Computed values

- Zn4SSePo2 (I-42m): TASK direction-averaged hole mass m$_{h}$ (harmonic mean) 0.224 m₀
- KPbRb₃SnZn₂ (No. 6): PBEsol direction-averaged hole mass m$_{h}$ (harmonic mean) 0.990 m₀, mixing energy relative to Rb$_{3}$KZn$_{2}$Pb$_{2}$ and Rb$_{3}$KZn$_{2}$Sn$_{2}$ in the Pm structure 0.355 meV atom⁻¹
- CdPSe$_{2}$S (C2/m): r2SCAN+D3(BJ)-ATM (remark: doubtful) direction-averaged hole mass m$_{h}$ (harmonic mean) 0.702 m₀
- CaPb2Te3 (P-3m1): r2SCAN direction-averaged hole mass m$_{h}$ (harmonic mean) 0.208 m₀
- Zn$_{3}$SiGe$_{2}$P$_{6}$ (C2): PBEsol direction-averaged hole mass m$_{h}$ (harmonic mean) 0.193 m₀, Voigt–Reuss–Hill shear modulus 51.62 GPa, E$_{Hill}$ 129.2 GPa, highest Γ-point phonon frequency of the simulation cell 467.7 cm^-1, mixing energy relative to ZnGeP$_{2}$ and ZnSiP$_{2}$ in the P-4m2 structure -0.470 meV atom⁻¹, ν$_{VRH}$ 0.252
- rubidium sodium iridium bromide Rb$_{2}$NaIrBr$_{6}$ (P-3m1): HLE17 direction-averaged hole mass m$_{h}$ (harmonic mean) 3.969 m₀
- In$_{3}$Al$_{5}$Hg$_{2}$Sb$_{8}$Te$_{2}$ (Pm): r2SCAN direction-averaged hole mass m$_{h}$ (harmonic mean) 0.134 m₀, mixing energy relative to HgIn$_{4}$Sb$_{4}$Te and HgAl$_{4}$Sb$_{4}$Te in the R3m structure 5.418 meV atom⁻¹
- CaSr$_{2}$P$_{2}$O$_{8}$ (R-3m): PBEsol direction-averaged hole mass m$_{h}$ (harmonic mean) 2.118 m₀, Voigt–Reuss–Hill shear modulus 49.28 GPa, E$_{Hill}$ 126.9 GPa, elastic stiffness constant C$_{11}$ 161.8 GPa, elastic stiffness constant C$_{12}$ 66.23 GPa, elastic stiffness constant C$_{13}$ 57.51 GPa
- 4H-silver iodide (P6$_{3}$mc), sheet, 3-layer slab: r2SCAN direction-averaged hole mass m$_{h}$ (harmonic mean) 0.535 m₀
- tin titanium oxide SnTiO$_{3}$ (P2$_{1}$/m): PBEsol direction-averaged hole mass m$_{h}$ (harmonic mean) 1.215 m₀, Voigt–Reuss–Hill shear modulus 27.45 GPa, E$_{Hill}$ 68.26 GPa, ν$_{VRH}$ 0.243, polycrystalline longitudinal sound velocity 4.009 km s⁻¹
- Al$_{2}$SiSe (I-42d): WC direction-averaged hole mass m$_{h}$ (harmonic mean) 0.565 m₀, Voigt–Reuss–Hill shear modulus 30.69 GPa, E$_{Hill}$ 79.11 GPa, elastic stiffness constant C$_{11}$ 88.12 GPa, elastic stiffness constant C$_{12}$ 51.45 GPa, elastic stiffness constant C$_{13}$ 47.45 GPa
- In$_{2}$Al$_{4}$N$_{5}$As (P1): r2SCAN (remark: doubtful) direction-averaged hole mass m$_{h}$ (harmonic mean) 0.763 m₀
- lead(II) oxide (PbO) (Pnma): BEEF-vdW direction-averaged hole mass m$_{h}$ (harmonic mean) 2.052 m₀
- cesium palladium selenide Cs$_{2}$PdSe$_{2}$ (Pbam): vdW-DF3-opt1 direction-averaged hole mass m$_{h}$ (harmonic mean) 0.909 m₀
- La4SiGeBr4 (P2/m): r2SCAN+D3(BJ) (remark: doubtful) direction-averaged hole mass m$_{h}$ (harmonic mean) 0.913 m₀
- Ga$_{2}$In$_{4}$SbP$_{5}$ (C2): HISS+SOC direction-averaged hole mass m$_{h}$ (harmonic mean) 0.190 m₀